At the DFT-HSE06 level, N-site Sb in aluminum nitride (AlN) (charge -1, spin 1/2, about Cs symmetry, nucleus: Al with 3 N at 1.92 to 1.93 Å, 1 Sb at 2.41 Å and 2 Al at 2.61 to 2.63 Å, with the most spin) (remark: the isotropic part lacks core polarization) shows an isotropic ²⁷Al hyperfine coupling a of 322 MHz and an axial ²⁷Al hyperfine coupling b (A∥ = a + 2b) of 29.8 MHz.
According to PBEsol on HSE06 geometries, the complex formed by Al-site Ga and an Al-site vacancy in α-alumina in R$\bar{3}$c (charge -2, spin 1/2, about C1 symmetry, nucleus: Al with 6 O at 1.90 to 1.94 Å, part of the defect, 3.79 Å from the atom with the most spin) (remark: the isotropic part lacks core polarization) has an isotropic ²⁷Al hyperfine coupling a of -0.72 MHz and an axial ²⁷Al hyperfine coupling b (A∥ = a + 2b) of 0.26 MHz.
At the DD-PBE0 on HSE06 geometries level, the complex formed by Si-site Al and C-site B in 4H-silicon carbide (4H polytype, charge +1, spin 1/2, on the hexagonal site of Si and the quasi-cubic site of C, about Cs symmetry, nucleus: Al with 3 C at 1.93 Å and 1 B at 2.38 Å, part of the defect, 2.38 Å from the atom with the most spin) (remark: this charge is never the stable one; probably depends on the cell's size; the isotropic part lacks core polarization) shows an isotropic ²⁷Al hyperfine coupling a of -9.09 MHz and an axial ²⁷Al hyperfine coupling b (A∥ = a + 2b) of 0.87 MHz.
According to DD-PBE0 on HSE06 geometries, the complex formed by Si-site Al and Si-site Al in disilicon dinitride oxide (Si$_2$N$_2$O) in Cmc2$_1$ (charge 0, spin 1, about C1 symmetry, nucleus: Al with 1 O at 1.68 Å and 3 N at 1.79 to 1.89 Å, part of the defect, 1.86 Å from the atom with the most spin) (remark: the isotropic part lacks core polarization) has an isotropic ²⁷Al hyperfine coupling a of -25.7 MHz and an axial ²⁷Al hyperfine coupling b (A∥ = a + 2b) of -0.41 MHz.
At the DFT-HSE06 level, the complex formed by Ge-site Al and O-site F in alpha-quartz germanium dioxide in P3$_1$21 (charge -1, spin 1/2, about C1 symmetry, nucleus: Al with 3 O at 1.72 to 1.74 Å and 1 F at 1.73 Å, part of the defect, 3.28 Å from the atom with the most spin) (remark: this charge is never the stable one; the isotropic part lacks core polarization) shows an isotropic ²⁷Al hyperfine coupling a of 0.51 MHz and an axial ²⁷Al hyperfine coupling b (A∥ = a + 2b) of 0.65 MHz.
At the r2SCAN on HSE06 geometries level, the complex formed by Zr-site Al and Zr-site Ga in monoclinic zirconia (charge -1, spin 1/2, about C1 symmetry, nucleus: Al with 6 O at 1.88 to 2.04 Å, part of the defect, 1.94 Å from the atom with the most spin) (remark: this charge is never the stable one; the isotropic part lacks core polarization) shows an isotropic ²⁷Al hyperfine coupling a of -22.4 MHz and an axial ²⁷Al hyperfine coupling b (A∥ = a + 2b) of 0.89 MHz.